DFT results

reaction MoO2F2(g) + 1/2 chd(g) → Mo(s) + 1/3 C6H6(g) + CO2(g) + 2 HF(g), chd: 1,3-cyclohexadiene; optB88-vdW//rev-vdW-DF2 (remark: this method missed its lab check, putting depositions too far uphill); electronic reaction energy 1.50 eV; reaction free energy with each gas at 1 bar (200 °C) 0.37 eV; reaction free energy with each gas at 1 bar (300 °C) 0.15 eV; reaction free energy with each gas at 1 bar (400 °C) -0.08 eV
KHgAs (space group P6_3/mmc), r2SCAN-relaxed structure; LAK (remark: without dispersion, so weakly bound layers or chains may lie too far apart; its Fermi surface is small, so slight doping could change this greatly; it has a gap, or nearly one, in some functional, so may be no metal); product ρλ of resistivity and mean free path (constant mean free path, along a) 320 ×10⁻¹⁶ Ω m²; product ρλ of resistivity and mean free path (constant mean free path, along c) 5590 ×10⁻¹⁶ Ω m²; product ρλ of resistivity and mean free path (constant mean free path, from the conductivity's mean over directions) 467 ×10⁻¹⁶ Ω m²
Ru(0001) + 1.0 Cl nm⁻² (terrace), etch step *Ru + *Cl → RuCl(g) (the Ru is an adatom, and takes Cl from the terrace), periodic surface cell, 1.01 nm² in area; r2SCAN+rVV10 (remark: not checked against measurements; a structure isn't fully relaxed; the open-shell product is less sure); desorption energy of the gaseous product 5.25 eV
amorphous-phase InGaZnO4, O atom (of a hydroxyl; neighbours In at 2.14 Å (which has 6 O), Zn at 2.21 Å (6 O); H at 0.981 Å; 0.98 Å from the defect) at interstitial H (charge +1; as a hydroxyl; nearest metals Zn at 2.5 Å, Zn at 2.5 Å, In at 2.6 Å, In at 2.8 Å and In at 3.1 Å); LAK with a full core hole on r2SCAN geometries (remark: such values missed their lab check; a learned potential made the glass; includes a lasting rearrangement of the glass); shift of the onset of the O K-edge absorption (relative to the same atom without the defect) 1.21 eV; shift of the centroid of the O K-edge absorption (relative to the same atom without the defect) 0.73 eV
Cl dopant at the O site of amorphous In-Zn-O with cation ratio In:Zn = 1:1, at an O position whose bonds to In were 2.10, 2.14, 2.17 and 2.18 Å long before the defect was created; HSE06 (remark: a learned potential made the glass; not checked against measurements; one site in one model; includes a lasting rearrangement of the glass); transition level below conduction band (+1/-1) -1.30 eV
gaseous HfPhCl3, name: trichloro(phenyl)hafnium; ωB97X-D3(BJ); Hirshfeld charge on the Hf atom 0.67 e; Hirshfeld charge on the phenyl ligand -0.12 e; Hirshfeld charge on each Cl atom -0.18 e
clean W(110), ordered monolayer of the thiol C11H24OS (R-SH → RS* + ½ H2, R = 11-hydroxyundecyl), 3.54 × 10¹⁴ molecules/cm², 1 per cell; rev-vdW-DF2 (remark: not checked against measurements); reaction energy per molecule (from the uncoated surface and the gas, negative if favourable) -3.40 eV; reaction energy per area (from the uncoated surface and the gas, negative if favourable) -12.0 eV/nm²; work function of the uncoated surface 5.07 eV
loss of F⁺ from gas-phase C3F6⁺ leaving neutral CF3CCF2, parent molecule: hexafluoropropene; ωB97M-V//ωB97X-D3(BJ) (remark: not checked against measurements); dissociation energy at 0 K 12.30 eV
free-standing (110) film of 3 cation layers cut from zinc blende (F-43m) GaN, indices defined for lattice constants 4.5, 4.5, 4.5 Å, nothing adsorbed; one-shot HSE06 on r2SCAN+rVV10 orbitals and geometries (remark: not checked against measurements); surface energy (mean of both faces) 2.0 J/m2; energy relative to the bulk wurtzite (P63mc) phase 1220.3 meV per cation; energy of the crystal that it was cut from relative to the bulk wurtzite (P63mc) phase 17.9 meV per cation
4H-SiC (space group P6_3mc), Ge substituting for Si, polytype 4H, site Si_h, defect charge q = 0, defect conc. 1E20/cm3, temp. 300 K, relaxation-time approx.; r2SCAN + T-matrix and Boltzmann transport (remark: this method missed its lab check); phonon frequency (below which 50% of the heat is carried) 3.1 THz; phonon mean free path (below which 50% of the heat is carried) 1200 nm
the gas-phase dissociation RuH(CO)4⁻ → RuH(CO)3⁻ + CO; ωB97M-V//ωB97X-D3(BJ) (remark: not checked against measurements); dissociation energy at 0 K 1.72 eV
AlCl3/r-SnO2(110) (clean), not dissociated, surface concentration 0.78E14 cm-2; r2SCAN+rVV10 (remark: not checked against measurements; partly dissociated, with a bond stretched by over 18%; depends on the slab's thickness; counts from the monomer, though the vapour can be largely dimers); adsorption energy (negative if bound) -3.47 eV
a Si dangling bond (backed by two Si and one O) near the interface of HfO2/SiO2 on Si(001), 0.6 Å into the Si from interface 1, the upper (001) face of Si against SiO2, total charge 0, reaction: Si• + H2 → Si-H + H; LC-ωPBE (remark: one path at one site in one model; the released atom ends up bonded, not free; the same calculation in HSE06 missed its lab check); forward barrier 1.44 eV; reverse barrier 0.90 eV; reaction energy (final less initial state) 0.55 eV
an isolated pair of neutral Rb and Pt atoms, lowest electronic state found, relative to the separate atoms; scalar-relativistic ωB97M-V (remark: not checked against measurements); interaction energy (0.8 Å apart) 626.0 eV; interaction energy (0.9 Å apart) 382.4 eV; interaction energy (1 Å apart) 235.7 eV
the bcc Mo(110) / about 10 Å of melt-quenched Ta2ON / bcc Mo(110) junction, the lowest in energy of 3 small samples, listed from the bottom up, close-packed rows parallel; PBEsol + Landauer transport (remark: the same calculation in r2SCAN missed its lab check on sharp joins of pure metals; a learned potential made the glass; the film is partly ordered); specific resistance 6.59 fΩ m²; mean electron reflection probability 88.7 %; Landauer conductance per area 0.1347 ×10¹⁵ S/m²
Co substituting for one Al atom at a depth of 4.7 Å in Al(111); rev-vdW-DF2 (remark: this method missed its lab check on pure metals; a lower magnetic state may have been missed); substitution energy (Co taken from ferromagnetic solid Co, Al returned to solid Al) -0.52 eV
an O vacancy with added 2 H near the interface of amorphous SiO2 on amorphous InGaZnO4, 3.3 Å into the amorphous InGaZnO4 from interface 1; HSE06 (remark: one site in one model; includes a wider rearrangement of the stack; a lower structure may be missing; the passivant doesn't stay bonded at the defect; an unsure charge correction; not checked against measurements); binding energy (positive if bound) relative to 2 free H atoms (Fermi level at the VBM of amorphous InGaZnO4) 10.44 eV; binding energy (positive if bound) relative to 2 free H atoms (Fermi level at mid-gap of amorphous InGaZnO4) 7.82 eV; binding energy (positive if bound) relative to 2 free H atoms (Fermi level at the CBM of amorphous InGaZnO4) 5.19 eV
gas-phase dissociative ionization e⁻ + AlMeBr2 → AlMeBr⁺ + Br + 2 e⁻; PBE0-D3(BJ)//ωB97X-D3(BJ) (remark: not checked against measurements); thermochemical threshold energy at 0 K 11.19 eV
a shorted capacitor of polar (Pca21) Hf0.5Zr0.5O2 (001) between Mo(110) electrodes, 8 cation planes thick, ordered alloy, bcc Mo strained to fit the film, abrupt single-domain model, polarization counted from cubic fluorite, with 1/2 F added for each outermost cation at its top interface, polarized toward the top interface; PBEsol with a finer k-mesh on r2SCAN+rVV10 geometries (remark: not checked against measurements; includes any change in the interface's reconstruction); energy change from the stoichiometric interface (relative to F2 at 0 K, uncorrected) -4.07 eV per F added
Ta (space group Im-3m), suspended (110)-oriented film, 1.87 nm in thickness,, thickness 8 ML, temperature 300 K, current direction [1-1-1]; r2SCAN (remark: not checked against measurements); ballistic conductance per width 32.7 G₀/nm; ballistic conductance per cross-sectional area 1.35 ×10¹⁵ S/m²; ratio to the bulk's ballistic conductance per area 0.794; ratio to the bulk's conductivity (at the same constant relaxation time) 0.627
a-TiO2 (4.1 OH/nm²) after the reaction O-H* + Ru(tmm)(CO)3 → O-Ru(CO)3(tmm·H)*, reaction Ru(CO)3(tmm·H)* + H2 → RuH(CO)3* + tmm·H2, cell footprint 1.46 nm², gas pressure set to 10 Pa; transition-state theory on rev-vdW-DF2//r2SCAN+rVV10 (remark: not checked against measurements; one patch of a glass that a learned potential made; with estimated vibrations); log10 of the rate constant of the reaction from the adsorbed state in s⁻¹ (250 °C) 0.0
Zr atom inserted into amorphous Ru50Ta50, relaxed from the largest voids, site-averaged; RPBE on r2SCAN geometries (remark: not checked against measurements; a learned potential made the glass; some hops end in hardly any well); solution energy at the easiest hop's saddle (against bulk Zr) 1.97 eV
bare Cu(111), reaction Ru(EtCp)2 → C14H17Ru* + H* (by C-H scission; Ru(EtCp)2 = bis(ethylcyclopentadienyl)ruthenium) at a full inhibitor layer of trichloro(propyl)silane (bound by Si(nPr)Cl3 → SiC3H7Cl2* + Cl*; 2.0 per nm²), 1.48 nm² cell; optB88-vdW//r2SCAN+rVV10 (remark: not checked against measurements; an unconfirmed saddle; the inhibitors move aside, over an unknown barrier); transition-state energy (relative to the separated reactants) 0.39 eV; activation barrier (from the adsorbed state) 1.49 eV; shift of the transition-state energy by the inhibitor (inhibited less uninhibited surface, each at its best site) 0.22 eV
polar orthorhombic (Pca21) ZrO2 with Fe on 6.25% of the cation sites and compensating vacancies on 1.56% of the O sites, all stresses relaxed to zero, one SQS model Zr30Fe2O63, homogeneous (not domain-wall) switching with polar and spacer layers swapped; HSE06 on r2SCAN+rVV10 geometries (remark: not checked against measurements); switching barrier 34.4 meV per formula unit